Q: What does r²SCAN+U give for Rb2CrF6 [No. 225]?
A: The average Bader volume per Rb atom is 24.9 Å³, the average Bader volume per Cr atom is 6.3 Å³ and the average Bader volume per F atom is 15.6 Å³.

Task: estimate the r²SCAN+rVV10 result for Tl3U2NpSe6 [No. 12].
Answer: magnetic moment 0.8 μB per atom

Q: What does r²SCAN give for Hf2FeB2 [No. 65]?
A: The magnetic moment is 0.0 μB per atom.

Task: estimate the r²SCAN result for CsCa(N3)3·H2O [No. 2].
Answer: main component Vzz of the EFG tensor at Cs 3.82 ×10²¹ V/m², Cs quadrupolar asymmetry parameter ηQ 0.54, absolute value of eQV_zz/h at the cesium nucleus 0.317 MHz, highest Cs NQR frequency 0.066 MHz, main component Vzz of the EFG tensor at Ca 1.13 ×10²¹ V/m² and Ca quadrupolar asymmetry parameter ηQ 0.65